Calculated properties

HSE06+D3(BJ) predicts that Bi2Sr3Se6 in R-3m, #166 has a theoretical largest gap near E_F of 1.283 eV and a theoretical energy of the lowest unoccupied state relative to the highest occupied state of 1.283 eV.
AM05 predicts that a neutral Al-on-P antisite defect in NiAs-type aluminum phosphide (72-atom cell, P-rich growth conditions) (remark: doubtful: it includes the strain energy of another functional's geometry) has a ΔE_f of 2.85 eV.
DFT-LDA gives AlB2-type chromium diboride (11-20) (t_film = 7.4 Å) a WF of 5.80 eV. Experimentally, CrB2 (P6/mmm) has a work function of 3.18 eV.
DFT (PBEsol) predicts that IrRu2Si3 (1 1 0) in P4/mmm, #123 (t_film = 8.3 Å) (remark: doubtful) has a D(E) averaged from about 0.2 eV below to about 0.2 eV above E_F of 0.269 states/eV per atom.
r2SCAN meta-GGA gives the (0001) surface of AgSnCl3 in R-3 (12.0 Å film) a theoretical E_g^dir of 3.343 eV.
DFT-LDA predicts that a neutral Zn vacancy (site 2 of 4) in Mg3Zn4S7 in Cm (42-atom cell, from the pure elements) (remark: doubtful: it includes the strain energy of another functional's geometry) has a ΔE_f of 4.54 eV.
DFT-LDA gives a neutral vacancy on the P sublattice in Pt4CaP2 in P42/mnm, #136 (28-atom cell, chemical potentials of the pure elements) (remark: doubtful: it includes the strain energy of another functional's geometry) a ΔE_f of 2.28 eV.
HSE06 hybrid DFT predicts that Ge3Si2C (11-20) in P3m1, #156 (t_film = 9.3 Å) has an E_vac − E_CBM of 4.49 eV.
HSE06 hybrid DFT predicts that Ni2TbSi2 in I4/mmm, #139 has a D(E) averaged from about 0.2 eV below to about 0.2 eV above E_F of 0.974 states/eV per atom, a spin polarization around the Fermi energy of -61.60 % and a highest spin moment of any atom of 6.236 μB.
DFT (PBEsol) gives ZnMo2Ti3 in P4/mmm, #123 a lowest optical phonon frequency at Γ (imaginary shown as negative) of 79.58 cm⁻¹.
r2SCAN meta-GGA predicts that NiIrY2 (1 1 0) in Fm-3m, #225 (t_film = 9.5 Å) has a D(E) averaged from about 0.2 eV below to about 0.2 eV above E_F of 0.588 states/eV per atom.
DFT-LDA predicts that Cu2LiCsBr4 (1 0 0) in I222, #23 (t_film = 9.8 Å) has a valence band maximum below the vacuum level of 5.72 eV.
HSEsol gives substitutional Ga on the Al site (site 3 of 4) in Al7Ti3 in P-1, #2 (1 in every 21 substituted) a D(E) averaged from about 0.4 eV below to about 0.4 eV above E_F of 0.340 states/eV per atom.
BEEF-vdW predicts that the (11-20) surface of Hf2GeN in P63/mmc (8.0 Å film) (remark: doubtful: it includes the strain energy of another functional's geometry) has a surface energy γ of 1.72 J m-2.
r²SCAN+D3(BJ) predicts that IrBaAs2 (0 0 1) in Cmcm, #63 (t_film = 6.8 Å) has a D(E) averaged from about 0.2 eV below to about 0.2 eV above E_F of 0.789 states/eV per atom.
r2SCAN meta-GGA gives Ni5Co3 in Cmmm, #65 a polycrystalline longitudinal elastic wave velocity v_l of 5.913 km/s, a polycrystalline transverse sound velocity of 2.889 km/s and a Θ_D (elastic) of 439.7 K.